{"compound": "monolayer PtS2 on a polar monolayer of α-In2Se3-type Al2Te3", "system": "2×2 on √3×√3 cells, rotated by 30°, the polar layer strained to fit, the polar layer's dipole towards PtS2, which lies on its fourfold side", "method": "rev-vdW-DF2", "remark": "not checked against measurements; rough, as the gap is nearly or fully closed", "CBM of PtS₂ relative to the CBM of the polar layer [eV]": -0.938, "conduction band minimum of PtS₂ relative to the vacuum level below the polar layer [eV]": -5.693}